La3FeO6 (Cmc21) / r2SCAN+U+rVV10 / net spin moment 0.50 μ_B/atom
B2 La5 N6 (C2/m) / r²SCAN / net spin moment 0.00 μ_B/atom
Au1 Bi1 Li1 (F-43m) / r²SCAN / net spin moment 0.00 μ_B/atom
Li1 Se2 Ti1 (P-3m1) / LDA / net spin moment 0.00 μ_B/atom
Na2ZnRhO4 (P2/m) / r²SCAN / net spin moment 0.12 μ_B/atom
B1 Cu1 S1 Se1 (Cc) / r²SCAN / net spin moment 0.00 μ_B/atom
Ni3Zn (Pm-3m) / r²SCAN / net spin moment 0.36 μ_B/atom
Sr2CaReO6 (P21/c) / r²SCAN (remark: the magnetic order is undecided) / net spin moment 0.10 μ_B/atom
Ba4Ti3O10 (Fmm2) / r²SCAN / net spin moment 0.00 μ_B/atom
CaTe (I-4m2) / r2SCAN+rVV10 / net spin moment 0.00 μ_B/atom
TaV5C4 (C2/m) / r²SCAN / net spin moment 0.00 μ_B/atom
Pr2 Th3 (R-3m) / rev-vdW-DF2 (remark: 4f moments left out) / net spin moment 0.00 μ_B/atom
Ta2S (I4/mmm) / vdW-DF3-opt2 / net spin moment 0.00 μ_B/atom
Ba2 O3 Zn1 (C2/c) / HSE / net spin moment 0.00 μ_B/atom
6H-silicon carbide (P63mc) / optB86b-vdW / net spin moment 0.00 μ_B/atom
chalcopyrite CaGeN2 / HSE / net spin moment 0.00 μ_B/atom
Ge1 In1 O2 (R-3m) / r²SCAN / net spin moment 0.00 μ_B/atom
Cr1 Lu3 Mg2 S8 (R-3m) / r²SCAN / net spin moment 0.00 μ_B/atom
O5 Ra1 Si2 (C2/c) / r²SCAN / net spin moment 0.00 μ_B/atom
HgGa2O4 (Fd-3m) / r²SCAN / net spin moment 0.00 μ_B/atom
C4 Ga1 Zr6 (Cmcm) / r²SCAN (remark: the magnetic order is undecided) / net spin moment 0.03 μ_B/atom
Cu2 La1 Sb2 (P4/nmm) / r2SCAN+rVV10 / net spin moment 0.00 μ_B/atom
Cu1 Ga1 O6 Te1 (P42nm) / r2SCAN+U / net spin moment 0.00 μ_B/atom
Mg2 O8 Te3 (C2/c) / r²SCAN / net spin moment 0.00 μ_B/atom
Co3S4 (tricobalt tetrasulfide) (Fd-3m) / r2SCAN+rVV10 / net spin moment 0.00 μ_B/atom
Nb3Te4S2 (C2/m) / r²SCAN / net spin moment 0.00 μ_B/atom
Ag1 Ca2 Pt1 (P21/m) / r²SCAN / net spin moment 0.00 μ_B/atom
Ba2MnSe3 (Pnma) / r2SCAN+rVV10 / net spin moment 0.00 μ_B/atom
Al1 Cd1 Sb1 Se1 (I212121) / r²SCAN / net spin moment 0.00 μ_B/atom
Ga2 Mn1 Ti1 (P4/mmm) / r²SCAN (remark: the magnetic order is undecided) / net spin moment 0.83 μ_B/atom
C3 N8 O6 (P21212) / r2SCAN+rVV10 / net spin moment 0.00 μ_B/atom
ordered HgTe0.875Se0.125 (F-43m) / r2SCAN+rVV10 / net spin moment 0.00 μ_B/atom